Computed values

With SevenNet-l3i5 (machine-learned potential), we obtain for Ti$_{4}$CrCN$_{4}$ (space group I4mm) a formation energy of -1.33 eV per atom.
With DFT (PBEsol), we obtain for LaPt2Zn2 (space group I4/mmm) a formation energy of -0.77 eV per atom.
Calculations on SrMoF6 (space group R-3) with r2SCAN meta-GGA yield a formation energy of -3.27 eV per atom.
Calculations on C$_{5}$H$_{5}$F$_{3}$GaN (space group P2$_{1}$/c) with HSE06+D3(BJ) yield a formation energy of -0.74 eV per atom.
With HSE06 hybrid DFT, we obtain for Pb$_{2}$Al$_{2}$O$_{5}$ (space group Immm) (remark: doubtful: it includes the strain energy of another functional's geometry) a formation energy of -1.83 eV per atom.
Calculations on Ru$_{2}$RhNi$_{2}$Al$_{5}$ (space group R-3m) with r²SCAN-L (remark: doubtful: it includes the strain energy of another functional's geometry) yield a formation energy of -0.77 eV per atom.
With r²SCAN+rVV10, we obtain for CdMg$_{4}$Se$_{3}$Te$_{2}$ (space group Cm) a formation energy of -1.15 eV per atom.
With MS0, we obtain for Os$_{9}$O$_{10}$ (space group P-1) (remark: doubtful: it includes the strain energy of another functional's geometry) a formation energy of -0.04 eV per atom.